Calculated properties

Q: What does HSE06@PBE give for a (100)-oriented surface of InAl2PAs2 (Imm2, #44) (8.2 Å thick layer)?
A: The E_vac − E_CBM is 3.79 eV.

Q: What does DFT-PBEsol give for vanadium on the Zr site in ordered Ba0.5Sr0.5Zr0.5Ti0.5O3 (P42/m, #84) (1 out of 4)?
A: The total magnetic moment per cell is 1 μB and the highest spin moment of any atom is 0.653 μB.

Task: estimate the DFT (r2SCAN) result for Ir on the Rh site (9-fold site) in Rh2Al5 (P63/mmc, #194) (1 out of 8).
Answer: density of states within about 0.4 eV of the Fermi energy 0.156 states/eV per atom

Q: What does r2SCAN+rVV10 give for a (001)-oriented surface of ordered Hf0.2Ti0.8N (Immm, #71) (22.7 Å thick layer)?
A: The density of states within about 0.2 eV of the Fermi energy is 0.413 states/eV per atom.

Q: What does PBEsol+D3 give for a 2D sheet of SnSSe (P2/m, #10) (layer count 2)?
A: The ionization energy is 6.00 eV.

Task: estimate the rev-vdW-DF2 result for a neutral interstitial Li atom in ordered W0.5Mo0.5Te2 (P-6m2, #187) (24-site supercell).
Answer: max. displacement of host atoms 0.139 Å

Q: What does DFT-PBE give for a (110)-oriented surface of rock-salt PbSe (15.4 Å thick layer)?
A: The ionization energy is 4.49 eV.

Q: What does DFT-PBEsol give for a (11-20)-oriented surface of ordered In0.4Ga0.6P0.2As0.8 (R3m, #160) (4.1 Å thick layer)?
A: The calculated minimum direct band gap is 1.748 eV.

Task: estimate the DFT (r2SCAN) result for Bi on the Sn site (next to 2 C) in SnSi2CGe2 (Cm, #8) (16.7% Bi-doped).
Answer: density of states within about 0.4 eV of the Fermi energy 0.156 states/eV per atom

Q: What does DFT (LDA) give for a (001)-oriented surface of SnTe2 (Pa-3, #205) (3.7 Å thick layer) (remark: doubtful: it includes the strain energy of another functional's geometry)?
A: The surface energy γ is 0.37 J/m2.

Q: What does DFT-PBEsol give for the (100) surface of LiAlBr4 (Cmmm) (4.2 Å film)?
A: The average nearest-neighbour interatomic distance is 2.543 Å, the geometric slab thickness excluding atomic radii is 3.550 Å and the shortest interatomic distance d_min is 2.509 Å.

Q: What does DFT-PBEsol give for a (100)-oriented surface of TiAl3-type TaGa3 (9.5 Å thick layer)?
A: The work function φ is 4.51 eV.

Task: estimate the r2SCAN+rVV10 result for a 2D sheet of CrSiTe3 (R-3, #148) (layer count 2).
Answer: highest spin moment of any atom 3.319 μB

Task: estimate the HSE06@PBE result for ordered W0.75Mo0.25SSe (P3m1, #156).
Answer: calculated widest gap in the density of states around EF 1.160 eV and calculated ε(lowest unoccupied) − ε(highest occupied) 1.160 eV

Q: What does WC give for a (010)-oriented surface of HfWO4 (Cmmm, #65) (6.9 Å thick layer)?
A: The density of states within about 0.2 eV of the Fermi energy is 0.579 states/eV per atom.

Task: estimate the DFT-PBEsol result for a (001)-oriented surface of ordered Hf0.5Ti0.5O2 (P21, #4) (10.1 Å thick layer).
Answer: E_vac − E_CBM 1.79 eV